Relaxed structures from a DFT study of interstitial O near the interface of SiO2 on Si0.75Ge0.25(001) strained to Si

They can include metastable forms and reference structures, such as a clean host or a free molecule. Learned potentials proposed many of the starting structures, and made any amorphous part.

A periodic cell (Ge40H12O139Si226, charge -2), relaxed in HSE06:
417
Lattice="10.8886 10.8886 0 -10.8886 10.8886 0 0.5327 0.1803 30.2467" pbc="T T T"
O -8.064 8.199 0.165
O 2.826 8.195 0.175
O -2.555 2.711 0.276
O -2.557 13.6 0.276
Si 1.669 7.101 0.618
Si -6.945 9.322 0.641
Si 3.947 9.315 0.649
Si 4.416 15.015 0.637
Si 1.668 17.992 0.607
Si 1.29 1.282 0.712
Si 1.288 12.165 0.723
Si -6.465 15.014 0.652
Si -3.421 7.375 0.786
Si -1.73 9.107 0.763
Si -3.631 12.452 0.779
Si 7.256 12.457 0.782
Si -3.419 18.27 0.786
Si -1.727 20.005 0.757
Si -1.441 3.78 0.863
Si -1.444 14.671 0.859
Si 2.833 5.421 1.863
Si 2.833 16.315 1.855
Si -2.561 5.522 1.995
Si -5.296 8.207 1.951
Si 0.104 8.204 1.985
Si 5.594 8.203 1.959
Si -8.064 10.924 1.978
Si 2.828 10.92 1.984
Si -2.562 16.413 1.993
Si 0.105 19.095 1.976
Si -2.583 10.85 2.106
Si 8.304 10.853 2.108
Si -5.201 13.652 2.064
Si 5.683 13.659 2.059
Si 0.063 2.607 2.186
Si 0.068 13.506 2.184
Si 1.519 4.067 3.322
Si -6.673 6.785 3.264
Si 4.216 6.78 3.272
Si -9.409 9.553 3.349
Si -6.674 12.292 3.327
Si 4.218 12.294 3.326
Si 1.522 14.964 3.319
Si -3.889 4.147 3.407
Si -1.179 6.807 3.388
Si -4.023 9.551 3.412
Si 1.48 9.55 3.358
Si 6.868 9.552 3.415
Si -3.887 15.036 3.406
Si -1.177 17.699 3.383
Si -1.261 12.174 3.519
Si 9.625 12.173 3.526
Ge -5.346 5.456 4.747
Si -8.008 8.176 4.659
Si -2.582 8.188 4.719
Si 2.881 8.171 4.668
Si -8.004 13.646 4.722
Si 2.886 13.649 4.716
Si -2.579 19.076 4.719
Si -2.571 2.756 4.787
Ge 0.157 5.41 4.762
Ge 0.135 10.829 4.845
Ge -5.37 10.915 4.785
Ge 5.521 10.917 4.788
Si -2.57 13.644 4.781
Ge -5.344 16.339 4.752
Ge 0.16 16.305 4.758
Ge 0.136 21.712 4.843
Ge 1.548 6.828 6.14
Si -6.721 9.504 6.136
Si 4.17 9.505 6.138
Ge 1.55 17.726 6.132
Si -1.213 4.059 6.177
Ge -3.935 6.84 6.153
Si -1.265 9.481 6.19
Ge -9.361 12.281 6.161
Ge -3.95 12.297 6.177
Ge 1.53 12.29 6.158
Ge 6.941 12.297 6.184
Si -6.686 14.968 6.159
Si -1.213 14.951 6.165
Si 4.202 14.972 6.152
Ge -3.933 17.728 6.153
Si -1.263 20.368 6.191
Si -2.57 5.426 7.522
Si 2.885 5.442 7.55
Si -5.338 8.201 7.531
Si 0.124 8.156 7.532
Si 5.553 8.199 7.532
Si -8.028 10.867 7.535
Si -2.583 10.885 7.546
Si 2.858 10.87 7.53
Si 8.31 10.882 7.55
Si 5.556 13.653 7.547
Si -2.566 16.311 7.517
Si 2.887 16.34 7.54
Si 0.126 19.043 7.533
Si 0.134 2.729 7.564
Si -5.33 13.647 7.551
Si 0.132 13.632 7.555
Si 1.527 4.066 8.896
Si -1.227 6.791 8.877
Si 4.215 6.834 8.91
Si -3.959 9.534 8.893
Si 1.495 9.508 8.882
Si 6.934 9.532 8.893
Si -6.692 12.268 8.868
Si -1.237 12.266 8.903
Si 4.192 12.276 8.859
Si 9.648 12.259 8.919
Si -3.921 14.968 8.893
Si 1.515 14.985 8.885
Si 6.964 14.968 8.895
Si -1.229 17.679 8.874
Si 4.22 17.719 8.911
Si 1.493 20.398 8.886
Si -2.582 8.161 10.218
Si 2.875 13.643 10.237
Si -2.586 19.032 10.22
Ge 0.131 5.412 10.271
Si 2.857 8.195 10.282
Ge -5.345 10.915 10.271
Ge 0.123 10.868 10.277
Ge 5.537 10.916 10.255
Si -7.994 13.618 10.27
Si -2.569 13.634 10.286
Si 8.303 13.63 10.296
Ge -5.296 16.327 10.281
Ge 0.13 16.323 10.29
Ge 5.6 16.334 10.293
Si 2.861 19.081 10.278
Ge 0.124 21.747 10.295
Si -1.265 9.47 11.625
Si 9.602 9.465 11.629
Si -1.219 4.058 11.688
Ge -3.874 6.823 11.712
Ge 1.528 6.785 11.69
Si -6.706 9.554 11.669
Si 4.184 9.573 11.664
Ge -9.339 12.253 11.685
Ge -3.965 12.301 11.702
Ge 1.548 12.274 11.651
Ge 6.89 12.304 11.706
Si -6.653 14.953 11.675
Si -1.224 14.962 11.698
Si 4.207 14.961 11.657
Ge -3.915 17.719 11.706
Ge 1.511 17.725 11.718
Si 0.148 2.712 13.038
Si 0.086 8.148 13.009
Si -5.314 8.232 12.995
Si 5.528 8.217 13.004
Si -2.631 10.808 12.979
Si 8.22 10.792 12.965
Si 0.155 13.604 13.028
Si -2.501 5.427 13.113
Si 2.942 5.415 13.067
Si -8.002 10.882 13.125
Si 2.872 10.921 13.091
Si -5.316 13.678 13.14
Si 5.501 13.679 13.134
Si -2.547 16.316 13.098
Si 2.92 16.32 13.058
Si 0.062 19.072 13.067
Si 9.6 12.147 14.204
Si -1.245 12.157 14.244
Si 1.538 9.416 14.293
Si 1.58 4.022 14.379
Si 4.179 6.942 14.389
Si -3.962 9.498 14.428
Si 6.858 9.52 14.413
Si 1.561 14.938 14.387
Si 6.945 15.019 14.44
Si 4.261 17.784 14.359
Si 1.408 20.438 14.409
Si -1.15 6.794 14.502
Si -6.629 12.261 14.501
Si 4.182 12.29 14.546
Si -3.909 15.028 14.515
Si -1.251 17.715 14.486
Si 0.079 10.712 15.532
Si 8.267 13.459 15.571
Si 10.919 10.946 15.718
Si -2.496 13.509 15.689
Si 2.812 19.074 15.689
Si 3.065 2.884 15.838
Ge 0.266 5.374 15.807
Ge -5.13 5.732 15.82
Ge 5.737 5.785 15.806
Si 2.546 7.921 15.763
Si -2.585 8.159 15.796
Si 8.266 8.24 15.802
Ge 0.208 16.311 15.772
Ge 5.497 10.832 15.918
Ge -5.242 10.896 15.913
Si 3.015 13.846 15.93
O 1.067 11.77 16.303
O 0.886 1.201 16.428
Si -0.99 3.619 16.781
Si -0.799 14.514 16.936
Si 4.255 4.491 16.998
Si 3.817 9.443 16.982
Si -1.355 9.649 17.044
Si -6.909 9.625 17.086
Si 9.405 9.805 17.085
Si 7.224 12.024 17.09
Si 4.18 15.496 17.062
Si 1.802 17.485 17.087
Si -3.471 11.973 17.182
O 2.511 2.523 17.349
Si 0.804 12.898 17.426
O 2.311 13.511 17.433
Ge -3.962 7.156 17.491
Ge 6.913 7.191 17.487
Si 0.852 2.463 17.649
O -2.393 10.809 17.631
O 8.309 10.909 17.63
O 3.005 16.508 17.618
O 3.117 5.415 17.73
H 2.975 10.42 17.734
H -7.848 10.579 17.738
H -1.658 4.245 17.928
Si 1.486 5.401 17.881
O -5.698 14.651 18.118
O -0.682 8.798 18.285
H -1.233 14.9 18.29
O 6.748 12.928 18.369
O 4.967 14.893 18.353
O 1.077 18.131 18.394
O -0.93 19.873 18.403
O -3.884 12.806 18.53
O 1.014 4.018 18.562
Si 5.247 8.547 18.56
Si -5.548 8.564 18.614
O 1.095 6.755 18.708
O 0.295 12.147 18.769
O 0.373 1.463 18.867
Si -4.482 14.219 19.055
Si 6.255 14.276 19.096
Si -0.283 18.58 19.132
Si -0.22 7.53 19.201
O -3.308 15.343 19.15
O -1.306 17.314 19.159
O -3.432 4.463 19.251
O -1.39 6.409 19.28
Si -2.884 16.91 19.349
Si -2.955 6.01 19.41
O 5.794 9.865 19.411
O -4.938 9.846 19.469
O 4.74 7.508 19.746
O -6.13 7.546 19.779
Si -0.002 12.146 20.346
Si -0.001 1.304 20.398
O -5.092 14.024 20.528
O 5.761 13.919 20.578
O 0.123 19.031 20.633
O 0.152 8.146 20.655
O -1.589 12.075 20.721
O 9.281 12.077 20.703
Si -5.268 10.428 20.945
Si 5.571 10.387 20.924
O -10.248 10.782 20.921
O 0.61 13.511 20.924
O -3.126 17.21 20.949
O -3.242 6.369 20.986
O 0.668 10.796 20.956
O -6.248 11.703 20.977
O 4.557 11.634 21.07
O 0.562 2.561 21.212
O 3.211 2.975 21.218
Si 4.56 7.642 21.344
O 3.195 13.841 21.282
Si -6.354 7.704 21.376
Si -6.205 13.263 21.405
O 6.987 10.881 21.502
Si 4.648 13.195 21.473
Si 0.022 9.448 21.583
O -3.878 10.902 21.6
O 1.558 15.871 21.634
Si -0.006 20.344 21.565
O 3.041 7.237 21.722
O 3.01 18.171 21.71
O 1.557 4.948 21.758
O -6.008 9.24 21.773
O 4.92 9.165 21.774
O -1.563 9.706 21.825
O 9.301 9.712 21.831
Si -2.315 11.135 21.831
Si 8.537 11.138 21.792
Si 1.724 14.251 21.811
Si 1.778 3.33 21.899
O 5.535 6.662 22.176
O -5.415 6.742 22.265
Si -3.928 6.142 22.428
Si -3.855 17.003 22.378
Si 2.296 16.987 22.54
Si 2.331 6.084 22.596
O -3.977 4.578 22.867
O -5.688 13.456 22.935
O -3.883 15.448 22.854
O 0.75 9.196 22.997
O 5.172 13.407 22.995
O 0.729 20.077 22.974
O 8.66 11.831 23.245
O -2.137 11.814 23.281
O 1.443 13.76 23.321
O 1.71 2.813 23.427
O 3.49 5.285 23.391
O 3.429 16.162 23.351
O -3.198 6.961 23.624
O 1.306 17.616 23.643
O -3.164 17.851 23.582
O 1.371 6.752 23.704
Si -4.687 14.393 23.789
Si 6.157 14.39 23.818
H 2.171 3.285 24.122
H 1.9 14.177 24.056
Si 0.652 8.11 24.179
Si 0.643 18.993 24.156
O -0.877 7.766 24.484
O -0.877 18.675 24.521
O -3.695 13.433 24.626
Si -2.801 12.093 24.714
Si 8.07 12.118 24.703
O 7.181 13.468 24.658
Si 3.958 5.136 24.911
Si -2.306 7.233 24.94
O -5.531 15.235 24.888
O 5.283 15.228 24.895
Si 3.886 16.02 24.878
Si -2.315 18.127 24.927
O -3.702 10.808 25.163
O 7.179 10.836 25.185
O 1.326 8.7 25.507
O 1.376 19.559 25.463
O 2.784 4.247 25.599
O 4.11 6.584 25.587
O 2.703 15.131 25.552
O 4.046 17.468 25.559
O -1.582 12.354 25.744
O 9.327 12.379 25.692
O -2.143 5.837 25.758
O -2.162 16.732 25.753
O -2.934 8.378 25.913
O 7.921 8.38 25.887
O -5.448 8.832 25.965
O 5.421 8.873 26.003
H -8.049 10.629 26.103
H 2.847 10.625 26.119
Si -4.007 9.565 26.162
Si 6.876 9.584 26.17
O 0.767 2.717 26.408
O 0.75 13.585 26.415
Si -8.748 9.458 26.643
Si -6.354 7.666 26.651
Si 4.542 7.686 26.684
Si 2.134 9.468 26.67
Si -0.735 2.253 26.842
Si 2.043 3.588 26.87
Si -0.75 13.139 26.873
Si 2.023 14.472 26.857
O -1.532 3.624 27.211
Si -1.91 5.204 27.226
O -1.54 14.52 27.213
Si -1.92 16.101 27.222
O -7.655 8.409 27.265
O 3.216 8.4 27.279
O -7.765 13.526 27.597
O 3.127 13.535 27.564
O -3.975 10.201 27.659
O 6.935 10.203 27.674
O 5.316 15.043 27.659
O -5.596 15.071 27.67
O -5.505 6.835 27.764
O 5.39 6.867 27.809
O 1.092 9.991 27.794
O 1.619 15.673 27.845
O 1.077 20.849 27.758
O 1.63 4.792 27.852
O -0.699 6.035 27.939
O -0.703 16.93 27.929
O 5.36 12.345 28.001
O -5.51 12.365 27.994
O -3.281 5.389 28.053
O -0.568 12.083 28.096
O 10.325 12.067 28.051
O -3.288 16.283 28.055
Si -6.314 13.738 28.267
Si 4.571 13.728 28.257
Si 6.027 16.346 28.331
Si -4.865 16.363 28.349
Si -4.733 11.143 28.734
Si 6.157 11.137 28.743
Si 0.58 5.545 28.812
Si 0.12 10.788 28.807
Si 11.018 10.784 28.776
Si 0.573 16.436 28.803
O -0.969 9.755 29.427
O 9.93 9.767 29.425
O 1.384 6.743 29.535
O 1.385 17.631 29.524
H -3.162 7.312 29.598
O -5.783 10.22 29.553
O 5.115 10.205 29.56
H -3.163 18.208 29.599
O -3.663 11.838 29.714
O 7.219 11.847 29.719
O -6.467 14.041 29.849
O 4.402 14.046 29.836
O 0.018 4.481 29.875
O 0.008 15.375 29.868
O 5.778 16.264 29.936
H 2.389 2.424 30.014
H 2.38 13.274 29.987
O -5.101 16.265 29.954
O -9.918 11.283 30.056
O 0.935 11.268 30.11
